DFT results

Compound & Space group & Case & Theory & Remark & Result \\
\hline
otherwise clean Ge(001)-2×1 & - & reaction H* + H* → H2(g) (recombinative desorption) at the two atoms of one dimer (Ge-H and Si-H), 2.56 nm² cell & rev-vdW-DF2//r2SCAN+rVV10 & not checked against measurements; other bonds change too; the surface rearranged as it relaxed & reaction energy (to the separated products) 1.19 eV; reaction energy (to the adsorbed products, before desorption) 1.13 eV; desorption energy of the gaseous product 0.05 eV \\
HfSi2 & #63 & antisite–interstitial pair (Hf_Si + Si_i), minimum-energy arrangement from the configurations searched & RPBE + dilute-defect thermodynamics with r2SCAN vibrations & not checked against measurements & log10 of the equilibrium concentration per lattice site at 400 °C (stoichiometric crystal) -39.1; log10 of the equilibrium concentration per lattice site at 400 °C (0.2 at.% excess Hf) -34.1; log10 of the equilibrium concentration per lattice site at 400 °C (0.2 at.% excess Si) -41.7 \\
β-Si3N4(0001) with 6.0 NH2 and 6.0 NH per nm² & - & Cl atom (bonded to Sn; accepting 2 H bonds from N; one of 4 alike) of intact adsorbed SnCl4, coverage 0.67 per nm² & r2SCAN ΔSCF on r2SCAN+rVV10 geometries & its lab check passed, but had no case like this & core-level Cl 2p3/2 binding energy (from the vacuum level of the adsorbate-free surface, calibrated to one measured line) 202.75 eV \\
gaseous CHFCl2 & - & name: dichlorofluoromethane & ωB97M-V without VV10//ωB97X-D3(BJ) & - & dipole moment 1.26 D; mean static electronic polarizability 6.58 Å³ \\
lone copper adatom at an A step on Cu(111) whose edge has titanium in every second site & - & - & PBEsol & the added element's arrangement is assumed & energy at the step's foot relative to the terrace -0.809 eV \\
gas-phase dissociative ionization e⁻ + AlH2(NHMe) → AlH2 + NHMe⁺ (rearranged) + 2 e⁻ & - & - & r2SCAN-D4//ωB97X-D3(BJ) & not checked against measurements & thermochemical threshold energy at 0 K 10.25 eV \\
amorphous Al2O3 with 7.2 F per nm² & - & reaction Al(HCOO)3* → Al vacancy + Al(HCOO)3(g) at a top Al atom (originally bonded to 2 O and 2 F), 1.11 nm² cell & RPBE//r2SCAN+rVV10 & not checked against measurements; one patch of a glass that a learned potential made; the surface is metastable, as it has a lower form & desorption energy of the etch product 1.52 eV \\
gas-phase dissociative ionization e⁻ + MoCl4(PMe3)2 → MoCl3(PMe3)2⁺ + Cl + 2 e⁻ & - & - & PBE0-D3(BJ)//ωB97X-D3(BJ) & not checked against measurements & thermochemical threshold energy at 0 K 9.12 eV \\
Σ51 (117)[1-10] symmetric tilt grain boundary in CsCl-type RhAl & - & - & r2SCAN + Landauer transport & this method missed its lab check on pure metals' clean boundaries; may not be converged & specific resistance 2.17 fΩ m²; mean electron reflection probability 50.0 %; Landauer conductance per area 0.2307 ×10¹⁵ S/m² \\
Ir surface vacancy on MnP-structured IrSi(010) with mixed Ir–Si termination & - & ideal bulk-truncated surface & r2SCAN & not checked against measurements; the perfect crystal would probably distort at 0 K; a lower path may exist; this ideal face wouldn't be stable in equilibrium; the crystal distorts easily, so it may depend on the cell & Vineyard attempt frequency (across [100]) 7.0 THz; magnitude of the saddle's imaginary frequency (across [100]) 2.5 THz \\
an isolated pair of neutral Ca and Hf atoms & - & lowest electronic state found, positive if the Hf end is positive & scalar-relativistic r2SCAN & - & dipole moment (2.2 Å apart) -4.54 D; dipole moment (2.4 Å apart) -2.54 D; dipole moment (2.6 Å apart) -1.63 D; dipole moment (2.8 Å apart) -1.30 D \\
(2×1) phase of H-covered Si(001) & - & band of the Ge-H stretch of GeH2 bonded to two Si (the higher in wavenumber of 2 such; one mode per cell) at the reacting site before the step H* + H* → H2(g) (with one atom from each of two neighbouring top atoms that aren't dimerised (SiH-H and GeH-H); each site atom also has an outer H), 2.4 nm² surface cell & PBEsol & not checked against measurements; rough, from few k-points & infrared intensity (per cell, summed over both in-plane directions) 160 km/mol \\